{"formula": "Al2MgLa8", "sg": "Immm", "xc": "r²SCAN", "L*": 86, "a*": -1, "b* value": 2, "CIELAB chroma C*": 2}